{"formula": "orthorhombic Hf1 O2", "sg": "#29", "case": "hydrogen interstitial complexed with a hydrogen interstitial (H_{i}–H_{i}), charge +1, spin 1/2, about C1 symmetry, nucleus: H with 1 O at 1.04 Å and 2 Hf at 2.30 to 2.50 Å, part of the defect and with the most spin", "xc": "HSE06", "remark": "this charge is never the stable one; the electron may be partly the host's own", "A_iso(¹H) [MHz]": 44.7, "¹H anisotropic hyperfine constant b (A∥ = a + 2b) [MHz]": 21.8, "Voronoi spin population of the atom [electrons]": 0.274, "l = 0 projected spin population in the atom's PAW sphere [electrons]": 0.013, "Np↑ − Np↓ in the atom's PAW sphere [electrons]": 0.017}